Calculated properties

1. ordered Hf₀.₇₅Zr₀.₂₅O₂ (space group P-4m2, tetragonal), (100) biaxial strain, ε = +1.5%: DFT (PBEsol) cell volume per atom 11.1 Å3/atom